Q: What does r2SCAN+rVV10 give for Pca2₁ HfO$_2$ with 6.25% La on cation sites, compensated by vacancies on 1.56% of O sites ((111) thin film, in-plane biaxial strain -1%, one Hf$_{30}$La$_2$O$_{63}$ quasirandom supercell, homogeneous ferroelectric switching with the path passing through the tetragonal polymorph) (remark: the tetragonal structure is distorted)?
A: The anion switching displacement relative to the cations (mean) is 0.537 Å and the average dynamical charge per anion along the switching path is -1.95 e.

Q: What does r2SCAN+rVV10 give for Hf$_{0.5}$Zr$_{0.5}$O$_2$:(Mg,Ta) in the polar Pca2₁ phase, on 3.12% and 6.25% of cation sites respectively (zero stress, one Zr$_{15}$Hf$_{14}$Ta$_2$MgO$_{64}$ SQS supercell, coherent switching path through the t-phase)?
A: The anion switching displacement relative to the cations (mean) is 0.566 Å and the average dynamical charge per anion along the switching path is -1.97 e.

Task: estimate the r2SCAN+rVV10 result for Pca2₁ ZrO$_2$ with 12.5% Sc on cation sites, compensated by vacancies on 3.12% of O sites (biaxially strained (0%) (001) film, single Zr$_{28}$Sc$_4$O$_{62}$ SQS, coherent polarization reversal, O-crossing path through Pbcm (cation planes traversed)).
Answer: anion switching displacement relative to the cations (mean) 0.808 Å and average dynamical charge per anion along the switching path -2.00 e

Task: estimate the r2SCAN+rVV10 result for polar orthorhombic (Pca21) ZrO2 with Sr on 6.25% of the cation sites and compensating vacancies on 3.12% of the O sites ((111) film at 0% biaxial strain, one quasi-random Zr30Sr2O62 cell, uniform polarization reversal with oxygen crossing the cation planes, through Pbcm).
Answer: anion switching displacement relative to the cations (mean) 0.691 Å and average dynamical charge per anion along the switching path -2.00 e

Q: What does r2SCAN+rVV10 give for Pca2₁ ZrO$_2$ with 6.25% In on cation sites, compensated by vacancies on 1.56% of O sites (biaxially strained (-2%) (111) film, single Zr$_{30}$In$_2$O$_{63}$ SQS, coherent polarization reversal, O-crossing path through Pbcm (cation planes traversed))?
A: The anion switching displacement relative to the cations (mean) is 0.694 Å and the average dynamical charge per anion along the switching path is -2.02 e.

Q: What does r2SCAN+rVV10 give for ZrO$_2$:(La,Nb) in the polar Pca2₁ phase, on 6.25% and 6.25% of cation sites respectively ((001) thin film, in-plane biaxial strain -2%, one Zr$_{28}$La$_2$Nb$_2$O$_{64}$ quasirandom supercell, homogeneous ferroelectric switching with the path passing through the tetragonal polymorph)?
A: The anion switching displacement relative to the cations (mean) is 0.588 Å and the average dynamical charge per anion along the switching path is -2.05 e.

Task: estimate the r2SCAN+rVV10 result for polar orthorhombic (Pca21) Hf0.5Zr0.5O2 with Ti on 12.5% of the cation sites ((001) film at 0% biaxial strain, one quasi-random Hf14Zr14Ti4O64 cell, uniform polarization reversal with the polar and spacer layers swapping roles).
Answer: anion switching displacement relative to the cations (mean) 0.548 Å and average dynamical charge per anion along the switching path -1.96 e

Task: estimate the r2SCAN+rVV10 result for polar orthorhombic ZrO$_2$ (space group Pca2₁) ((011) film, -2% biaxial strain, homogeneous switching via Pbcm with O crossing the cation planes).
Answer: anion switching displacement relative to the cations (mean) 0.667 Å and average dynamical charge per anion along the switching path -2.00 e